Simulation summary

r2SCAN+D4 gives triclinic I2Si2Te3 (P-1, triclinic) an E_f of -0.17 eV atom⁻¹.

r²SCAN gives orthorhombic intermetallic CrNiRh (Amm2, orthorhombic) a net magnetic moment μ of 0.00 μB/atom.